DFT results

formula, functional, calculated bandgap of MoS2 [eV], calculated bandgap of HfNCl [eV]
2D heterostructure HfNCl/MoS2, HSE06 with r²SCAN's spin-orbit shift, 2.074, 3.373